First-principles data

Crystal; Symmetry; Case; Theory; Remark; Formation energy [eV]
Zn2GeSiN4; Pm; neutral Zn vacancy (4-fold site), 32-atom cell, from the pure elements; optB88-vdW; doubtful: it includes the strain energy of another functional's geometry; 4.00
Cs₂TaF₂Br₄; No. 12; neutral Ta self-interstitial (Taᵢ), 36-atom supercell, referenced to the pure elements; r²SCAN; -; 3.23
ordered Ta₀.₇₅Nb₀.₂₅P; No. 25; neutral P-site vacancy (V_P) (site 3 of 4), 32-atom supercell, referenced to the pure elements; r²SCAN; -; 4.54
Sn₃Si₅CGe₇; No. 8; neutral Si-site vacancy (V_Si) (site 3 of 5), 48-atom supercell, referenced to the pure elements; TM; doubtful: it includes the strain energy of another functional's geometry; 2.57
Sb3Te2S; P-3m1; neutral Te vacancy (site 1 of 2), 48-atom cell, from the pure elements; rVV10; doubtful; 1.52
ordered BaS₀.₂₅Se₀.₇₅; No. 166; neutral Se-site vacancy (V_Se) (site 2 of 2), 32-atom supercell, referenced to the pure elements; HSE06; doubtful: it includes the strain energy of another functional's geometry; 5.04
TaNbCo5Ni; P4/mmm; neutral Nb-on-Co antisite (next to 6 Co, 2 Nb, 2 Ni and 2 Ta), 32-atom cell, from the pure elements; PBEsol; -; 1.56
InGa₃N₂As₂; No. 35; neutral Ga-site vacancy (V_Ga) (site 2 of 2), 32-atom supercell, referenced to the pure elements; r²SCAN+SOC; doubtful: it includes the strain energy of another functional's geometry; 1.05
YRhPtSi₂; No. 129; neutral Y-site vacancy (V_Y), 40-atom supercell, referenced to the pure elements; PET-OMat-S (machine-learned potential); -; 3.98
AgAl5; P3m1; neutral B interstitial, 48-atom cell, Al-rich; MACE-MPA-0 (machine-learned potential); -; 0.62
LaGaSe2; Pmn21; neutral Ga vacancy, 32-atom cell, from the pure elements; PBEsol; -; 1.10
Hf₄SnSe₉Te; No. 8; neutral Sn on the Hf site (Sn_Hf) (site 1 of 4), 30-atom supercell, referenced to the pure elements; r²SCAN+D3(BJ); -; 3.69
Ca2Ru2O7; Imma; neutral Ru vacancy (site 1 of 2), 44-atom cell, from the pure elements; HSE06; doubtful: it includes the strain energy of another functional's geometry; 10.32
ordered PbS₀.₆₂₅Se₀.₃₇₅; No. 25; neutral Se self-interstitial (Seᵢ), 32-atom supercell, referenced to the pure elements; MS2; doubtful: it includes the strain energy of another functional's geometry; 1.42
In₃Al₅PAs₇; No. 160; neutral Al on the In site (Al_In) (site 1 of 3), 48-atom supercell, referenced to the pure elements; MACE-MPA-0 (machine-learned potential); -; -0.70
In4Al3P7; R3m; neutral P-on-Al antisite (site 2 of 3), 42-atom cell, from the pure elements; SOGGA; doubtful: it includes the strain energy of another functional's geometry; 2.59